formula; case; method; remark; enthalpy change from the free reactants at 298 K [kJ mol⁻¹]
intermediate in the gas-phase exchange of ligands between TaCl5 and AlH3 to give TaHCl4 and AlH2Cl; spin multiplicity 1, containing both the breaking and the forming bonds; PW6B95-D3(BJ)//ωB97X-D3(BJ); not checked against measurements; -132.4
reactant-complex minimum on the gas-phase potential energy surface for Al(CH3)3 + HOSiH2OSiH2OH → Al(OSiH2OSiH2OH)(CH3)2 + CH4; "singlet; second reactant: a molecular model of a pair of neighbouring silanols; surface modeled: silica"; PW6B95-D3(BJ)//ωB97X-D3(BJ); not checked against measurements; -77.6